## Σ55 (9-52)[11-2] symmetric tilt grain boundary in bcc W
r²SCAN results
shortest tungsten-tungsten distance: 2.44 Å